First-principles data

When rhombohedral PbSi7 (space group R3, no. 146) is calculated with PET-OMAD-S (machine-learned potential), the single-crystal elastic constant C44 is 43.27 GPa, the Poisson's ratio (Voigt–Reuss–Hill average) is 0.236, the longitudinal sound speed in the polycrystalline material is 5.341 km s⁻¹, the polycrystalline transverse sound velocity is 3.138 km s⁻¹ and the Debye temperature (elastic) is 384.1 K.
We ran PET-MAD-S 1.6 (machine-learned potential) on tetragonal FrNa2AsS4 (space group I-42m, no. 121) and found that its single-crystal elastic constant C44 is 1.79 GPa, its Poisson's ratio (Voigt–Reuss–Hill average) is 0.397, its longitudinal sound speed in the polycrystalline material is 3.049 km s⁻¹, its polycrystalline transverse sound velocity is 1.260 km s⁻¹ and its Debye temperature (elastic) is 137.4 K.
When trigonal FeMoAl (space group P-3m1, no. 164) is calculated with MACE-MPA-0 (machine-learned potential) (remark: not the ground state), the single-crystal elastic constant C44 is 48.63 GPa, the largest normal-mode wavenumber at the simulation cell's Brillouin-zone center is 336.4 1/cm, the ΔH_mix relative to Fe2Al (P-3m1) and Mo2Al (P-3m1) is 103.4 meV/atom, the Poisson's ratio (Voigt–Reuss–Hill average) is 0.364, the longitudinal sound speed in the polycrystalline material is 5.931 km s⁻¹ and the polycrystalline transverse sound velocity is 2.741 km s⁻¹.
We ran HSE06 on ZnYScAl (space group F-43m) and found that its single-crystal elastic constant C44 is 76.40 GPa, its Poisson's ratio (Voigt–Reuss–Hill average) is 0.224, its longitudinal sound speed in the polycrystalline material is 5.529 km s⁻¹, its polycrystalline transverse sound velocity is 3.297 km s⁻¹ and its Debye temperature (elastic) is 392.9 K.
When Be3Mg3S5Te (space group P3m1) is calculated with MACE-MPA-0 (machine-learned potential), the single-crystal elastic constant C44 is 17.70 GPa, the Poisson's ratio (Voigt–Reuss–Hill average) is 0.327, the longitudinal sound speed in the polycrystalline material is 6.033 km s⁻¹, the polycrystalline transverse sound velocity is 3.062 km s⁻¹ and the Debye temperature (elastic) is 375.4 K.
When trigonal RbCsPdC2 (space group P3m1, no. 156) is calculated with PET-OMAD-S (machine-learned potential), the single-crystal elastic constant C44 is 6.40 GPa and the Poisson's ratio (Voigt–Reuss–Hill average) is 0.305.
When MgZrIrCu (space group F-43m) is calculated with HSE06, the single-crystal elastic constant C44 is 68.59 GPa, the Poisson's ratio (Voigt–Reuss–Hill average) is 0.352, the longitudinal sound speed in the polycrystalline material is 4.672 km s⁻¹, the polycrystalline transverse sound velocity is 2.234 km s⁻¹ and the Debye temperature (elastic) is 295.0 K.
When tetragonal MgSc2Sn (space group P4/mmm, no. 123) is calculated with PET-OMAD-S (machine-learned potential), the single-crystal elastic constant C44 is 58.01 GPa, the Poisson's ratio (Voigt–Reuss–Hill average) is 0.219, the longitudinal sound speed in the polycrystalline material is 5.116 km s⁻¹, the polycrystalline transverse sound velocity is 3.067 km s⁻¹ and the Debye temperature (elastic) is 363.4 K.
We ran GFN1-xTB (tight binding) on trigonal In2Al4P5As (space group P3m1, no. 156) and found that its single-crystal elastic constant C44 is 22.78 GPa, its Poisson's ratio (Voigt–Reuss–Hill average) is 0.320, its theoretical Vickers hardness (H_v, empirical model) is 4.186 GPa, its longitudinal sound speed in the polycrystalline material is 5.551 km s⁻¹, its polycrystalline transverse sound velocity is 2.854 km s⁻¹ and its Debye temperature (elastic) is 334.3 K.
We ran PET-OMat-S (machine-learned potential) on SrMgPdGe2 (space group I-4m2) and found that its single-crystal elastic constant C44 is 44.49 GPa, its Poisson's ratio (Voigt–Reuss–Hill average) is 0.253, its longitudinal sound speed in the polycrystalline material is 4.398 km s⁻¹, its polycrystalline transverse sound velocity is 2.529 km s⁻¹ and its Debye temperature (elastic) is 301.8 K.
We ran GGA-PBEsol on cubic BaSrAuAs (space group F-43m, no. 216) and found that its single-crystal elastic constant C44 is 20.18 GPa, its Poisson's ratio (Voigt–Reuss–Hill average) is 0.267, its longitudinal sound speed in the polycrystalline material is 3.268 km s⁻¹, its polycrystalline transverse sound velocity is 1.843 km s⁻¹ and its Debye temperature (elastic) is 199.9 K.
When Ga7As4Sb3 (space group R3m) is calculated with GGA-PBEsol, the single-crystal elastic constant C44 is 32.01 GPa, the Poisson's ratio (Voigt–Reuss–Hill average) is 0.256, the theoretical Vickers hardness (H_v, empirical model) is 5.234 GPa, the longitudinal sound speed in the polycrystalline material is 4.411 km s⁻¹, the polycrystalline transverse sound velocity is 2.526 km s⁻¹ and the Debye temperature (elastic) is 285.1 K.
When rhombohedral RbNa2As (space group R-3m, no. 166) is calculated with GGA-PBEsol, the single-crystal elastic constant C44 is 8.01 GPa, the Poisson's ratio (Voigt–Reuss–Hill average) is 0.191, the longitudinal sound speed in the polycrystalline material is 3.021 km s⁻¹, the polycrystalline transverse sound velocity is 1.867 km s⁻¹ and the Debye temperature (elastic) is 196.7 K.
We ran PET-MAD-S 1.6 (machine-learned potential) on rhombohedral BaPdCdGa (space group R3m, no. 160) and found that its single-crystal elastic constant C44 is 16.38 GPa, its Poisson's ratio (Voigt–Reuss–Hill average) is 0.344, its longitudinal sound speed in the polycrystalline material is 3.255 km s⁻¹, its polycrystalline transverse sound velocity is 1.586 km s⁻¹ and its Debye temperature (elastic) is 178.2 K.
We ran SevenNet-l3i5 (machine-learned potential) on tetragonal In4NP2Sb (space group P-4m2, no. 115) and found that its single-crystal elastic constant C44 is 28.59 GPa, its Poisson's ratio (Voigt–Reuss–Hill average) is 0.330, its theoretical Vickers hardness (H_v, empirical model) is 3.564 GPa, its longitudinal sound speed in the polycrystalline material is 4.154 km s⁻¹, its polycrystalline transverse sound velocity is 2.094 km s⁻¹ and its Debye temperature (elastic) is 238.0 K.
We ran PET-MAD-S 1.6 (machine-learned potential) on hexagonal LiBaBi (space group P-6m2, no. 187) and found that its single-crystal elastic constant C44 is 15.99 GPa, its Poisson's ratio (Voigt–Reuss–Hill average) is 0.186, its longitudinal sound speed in the polycrystalline material is 2.952 km s⁻¹, its polycrystalline transverse sound velocity is 1.833 km s⁻¹ and its Debye temperature (elastic) is 186.0 K.
We ran GGA-PBEsol on InGa5AlAs7 (space group R3m) and found that its single-crystal elastic constant C44 is 34.06 GPa, its Poisson's ratio (Voigt–Reuss–Hill average) is 0.256, its theoretical Vickers hardness (H_v, empirical model) is 5.881 GPa, its longitudinal sound speed in the polycrystalline material is 4.809 km s⁻¹, its polycrystalline transverse sound velocity is 2.754 km s⁻¹ and its Debye temperature (elastic) is 318.3 K.
When rhombohedral Rb3Ag3Sb2 (space group R-3m, no. 166) is calculated with PET-OMat-S+D3(BJ) (machine-learned potential), the single-crystal elastic constant C44 is 7.86 GPa, the Poisson's ratio (Voigt–Reuss–Hill average) is 0.324, the longitudinal sound speed in the polycrystalline material is 2.398 km s⁻¹, the polycrystalline transverse sound velocity is 1.224 km s⁻¹ and the Debye temperature (elastic) is 127.8 K.
We ran MACE-MPA-0 (machine-learned potential) on tetragonal Ba3Sc2O7 (space group I4/mmm, no. 139) and found that its single-crystal elastic constant C44 is 29.23 GPa, its Poisson's ratio (Voigt–Reuss–Hill average) is 0.316, its longitudinal sound speed in the polycrystalline material is 5.280 km s⁻¹, its polycrystalline transverse sound velocity is 2.739 km s⁻¹ and its Debye temperature (elastic) is 361.3 K.
We ran PET-OMat-S+D3(BJ) (machine-learned potential) on hexagonal MgBe3Se4 (space group P6_3mc, no. 186) and found that its single-crystal elastic constant C44 is 28.41 GPa, its largest normal-mode wavenumber at the simulation cell's Brillouin-zone center is 542.4 1/cm, its ΔH_mix relative to MgSe (P63mc) and BeSe (P63mc) is 55.74 meV/atom, its Poisson's ratio (Voigt–Reuss–Hill average) is 0.298, its longitudinal sound speed in the polycrystalline material is 5.279 km s⁻¹ and its polycrystalline transverse sound velocity is 2.831 km s⁻¹.
We ran LDA on tetragonal Rb2MgGeO4 (space group I-4, no. 82) and found that its single-crystal elastic constant C44 is 30.19 GPa, its largest normal-mode wavenumber at the simulation cell's Brillouin-zone center is 763.8 1/cm, its Poisson's ratio (Voigt–Reuss–Hill average) is 0.323, its longitudinal sound speed in the polycrystalline material is 4.865 km s⁻¹, its polycrystalline transverse sound velocity is 2.486 km s⁻¹ and its Debye temperature (elastic) is 331.0 K.
When trigonal MgTiCu2Ga2 (space group P-3m1, no. 164) is calculated with PET-OMAD-S (machine-learned potential), the single-crystal elastic constant C44 is 33.94 GPa, the Poisson's ratio (Voigt–Reuss–Hill average) is 0.260, the longitudinal sound speed in the polycrystalline material is 4.939 km s⁻¹, the polycrystalline transverse sound velocity is 2.812 km s⁻¹ and the Debye temperature (elastic) is 378.3 K.
We ran PET-MAD-S 1.6 (machine-learned potential) on tetragonal RbK2H2F (space group I4/mmm, no. 139) and found that its single-crystal elastic constant C44 is 9.81 GPa, its Poisson's ratio (Voigt–Reuss–Hill average) is 0.223, its longitudinal sound speed in the polycrystalline material is 3.995 km s⁻¹, its polycrystalline transverse sound velocity is 2.386 km s⁻¹ and its Debye temperature (elastic) is 279.8 K.
When Ba2NCl (space group R-3m) is calculated with PET-OMAD-S (machine-learned potential), the single-crystal elastic constant C44 is 20.11 GPa, the Poisson's ratio (Voigt–Reuss–Hill average) is 0.303, the longitudinal sound speed in the polycrystalline material is 3.574 km s⁻¹, the polycrystalline transverse sound velocity is 1.902 km s⁻¹ and the Debye temperature (elastic) is 210.8 K.